compound & system & functional & remark & result \\
\hline
wurtzite CoO(0001) with 5.7 bridging OH per nm² (a model of cobalt's native oxide) & reaction MoCl5 → MoCl4* + Cl* at a full inhibitor layer of acetylacetone (enol) (bound by Hacac + OH* → C5H7O2* + H2O; 2.8 per nm²), 1.40 nm² cell & rev-vdW-DF2//r2SCAN+rVV10 & not checked against measurements; a higher saddle may lie on the way; from a constrained structure, not a true saddle; its electronic state is in doubt; this method nearly closes the oxide's gap & saddle-point energy relative to the isolated reactants -2.02 eV; activation barrier from the adsorbed state 1.02 eV; transition-state energy difference between the inhibited and uninhibited surfaces (inhibited − uninhibited, each at its best site) 1.71 eV \\
bare Ru(0001) surface & reaction [C2H4S2]H* + Ru(EtCp)2 → [C2H4S2]Ru(EtCp)* + EtCpH (Ru(EtCp)2 = bis(ethylcyclopentadienyl)ruthenium) at a full inhibitor layer of 1,2-ethanedithiol (bound by ethanedithiol → C2H5S2* + ½ H2; 3.2 per nm²), cell footprint 1.57 nm² & rev-vdW-DF2//r2SCAN+rVV10 & not checked against measurements & saddle-point energy relative to the isolated reactants 1.41 eV; activation barrier from the adsorbed state 2.08 eV; final-state energy with products adsorbed, relative to reactants at infinite separation 0.60 eV \\